First-principles data

Crystal & Symmetry & System & Theory & Remark & Result \\
\hline
rock-salt tantalum carbide & Fm-3m, No. 225 & N-for-C substitution, 1 in 16 & r2SCAN & doubtful: it includes the strain energy of another functional's geometry & substitution energy -0.95 eV \\
ScCu2N2I & P-6m2 & (11-20) surface, 8.1 Å film & PET-MAD-S 1.6 (machine-learned potential) & - & surface energy 0.56 J/m2 \\
Bi4S3Te3 & Cm & - & PBE+D3(BJ) & - & hole mass (harmonic mean over directions) 0.314 m_e \\
BeZnSe2 & P3m1, No. 156 & neutral Be-site vacancy, 36-atom cell, from the pure elements & r2SCAN & doubtful: it includes the strain energy of another functional's geometry & formation energy 3.54 eV \\
BiSbTe3 & P2/m, No. 10 & - & PBE+D3(BJ) & - & formation energy -0.17 eV/atom \\
Ti2Nb5 & C2/m, No. 12 & - & PBE & - & shortest distance between two atoms 2.783 Å \\
ordered Sn0.5Si0.5Ge4C & Cm, No. 8 & - & PBEsol & - & mean distance from Sn to its nearest neighbour 2.334 Å; mean distance from Si to its nearest neighbour 1.887 Å \\
CsRbFCl & P4mm & (110) surface, 6.3 Å film & HSE03 & - & ionization energy 6.61 eV \\
Sb3Al3P2As4 & Cm, No. 8 & - & PBE & doubtful: the gap is so narrow that the bands may be inverted & mean electron effective mass 0.20 m_e \\
MgZn5O6 & P31m, No. 157 & - & PBE+D3(BJ) & doubtful: it includes the strain energy of another functional's geometry & formation energy -1.63 eV/atom \\
PtCu2 & P-3m1 & (11-20) surface, 4.0 Å film & PBEsol & doubtful: it includes the strain energy of another functional's geometry & surface energy 2.29 J/m2 \\
LiAuSn2 & P-3m1, No. 164 & Cd-for-Li substitution, 1 in 9 & LDA & doubtful: it includes the strain energy of another functional's geometry & substitution energy 0.78 eV \\
RuCo3GeSi3 & R3, No. 146 & Pt-for-Ru substitution, 1 in 4 & PBE & - & net spin moment of the cell 1.56 μB; largest spin moment on one atom 0.220 μB \\
Si5Ge2CSn2 & Imm2 & - & PBEsol & - & mean distance from C to its 4 nearest neighbours 2.190 Å \\
layered hexagonal AlN & P63/mmc & (0001) surface, 6.3 Å film & PET-OMat-S (machine-learned potential) & - & surface energy 0.75 J/m2 \\
ZrSn3O8 & Immm, No. 71 & neutral O-site vacancy (site 3 of 3), 24-atom cell, from the pure elements & PBE & doubtful: it includes the strain energy of another functional's geometry & formation energy 4.05 eV \\